Calculated properties

When L12-ordered Ni3Co ((001)-plane biaxial strain: +2.4%) is calculated with PBEsol+DMFT, the largest lasting moment of a d shell in the paramagnet is 1.450 μB, the largest instantaneous moment of a d shell is 1.810 μB and the mass enhancement of the quasiparticles is 3.127.